DFT results

Q: What does HSE06 give for an YHf2N3(11-20) slab (space group P-3m1) (film thickness 8.1 Å)?
A: The work function Φ is 2.92 eV.

Q: What does r2SCAN+SOC give for the (001) surface of GdTiO3 (space group Pnma) (8.0 Å film) (remark: doubtful: the cells may be in different spin or electronic states, so their differences needn't come from the stated change)?
A: The work function Φ is 2.71 eV.

Q: What does PBEsol give for the (110) surface of VCr (space group Imma) (3.5 Å film) (remark: doubtful)?
A: The work function Φ is 4.31 eV.

Task: estimate the HSE06 result for a (001) film of YAl (~11 Å thick).
Answer: work function Φ 3.45 eV

Q: What does PBEsol give for the (100) surface of Nb3Si2 (space group P4/mbm) (6.7 Å film)?
A: The work function Φ is 4.37 eV.

Task: estimate the r²SCAN result for a Zr2MoGe6(001) slab (space group C222) (film thickness 20.6 Å).
Answer: work function Φ 3.51 eV

Task: estimate the optB88-vdW result for a CaPdPtGe2(100) slab (space group I-4m2) (film thickness 8.6 Å).
Answer: work function Φ 4.14 eV

Q: What does HSE03 give for a (100) film of Ca2Ni2Ge (approximately 9 Å thick, indexed in the ordered unit cell, with Sr on the outermost Ca sites)?
A: The work function Φ is 2.39 eV.

Task: estimate the HSE06 result for a Nb5Ru(110) slab (space group P4/mmm) (film thickness 6.8 Å).
Answer: work function Φ 4.53 eV

Task: estimate the r2SCAN+SOC result for a BaLaPd2P2(11-20) slab (space group P-3m1) (film thickness 10.5 Å).
Answer: work function Φ 3.40 eV

Task: estimate the HSE06 result for a Ti4SnN2O(11-20) slab (space group P-6m2) (film thickness 7.6 Å).
Answer: work function Φ 3.42 eV

Q: What does MS2 give for a CrFeSi(110) slab (space group F-43m) (film thickness 16.8 Å)?
A: The work function Φ is 4.62 eV.